When tetragonal Mg₂YSc₃Pd₆ (space group I4mm) is calculated with MACE-MPA-0 (machine-learned potential), the atomic volume is 18.2 A^3/atom.